Computed values

Crystal  System  Theory  Remark  Oxygen K-edge absorption peak energy (5th of 5 peaks) [eV]
amorphous oxide of In and Ga in the atomic ratio 2:1  O atom (neighbours In at 2.00 Å (which has 5 O), In at 2.04 Å (6 O), In at 2.19 Å (6 O)), quenched, defect-free, sample ID 8, 1 eV broadening applied, energy calibrant: measured ZnO peak  r²SCAN with half a core hole  such values missed their lab check; a learned potential made the glass  544.5
amorphous oxide of In and Ga in the atomic ratio 3:1  O atom (neighbours Ga at 1.84 Å (which has 4 O), In at 2.09 Å (5 O), In at 2.30 Å (6 O)), quenched, defect-free, sample ID 8, 1 eV broadening applied, energy calibrant: measured ZnO peak  r²SCAN with half a core hole  such values missed their lab check; a learned potential made the glass  547.1